{"compound": "ZrNi on diamond(111)", "method": "r2SCAN with HSE06 band edges", "remark": "this method failed its lab check", "barrier height Φ_Bn [eV]": 3.97, "barrier height Φ_Bp [eV]": 1.33}
{"compound": "a-Be0.8Ti0.2O1.2/InGaAs2", "method": "r2SCAN with hybrid band edges", "remark": "a learned potential made the glass; this method failed its lab check", "conduction-edge offset (Be0.8Ti0.2O1.2 relative to InGaAs2) [eV]": 2.353, "valence-edge offset (barrier for holes) [eV]": 3.252}
{"compound": "Ta(110) in contact with Y2O3(110) (bixbyite structure)", "method": "r2SCAN+rVV10 with HSE06 band edges", "barrier height Φ_Bn [eV]": 1.55}
{"compound": "CoSi on β-Ga2O3(100)", "method": "r2SCAN with HSE06 band edges", "remark": "this method failed its lab check", "barrier height Φ_Bn [eV]": -0.02, "barrier height Φ_Bp [eV]": 4.20}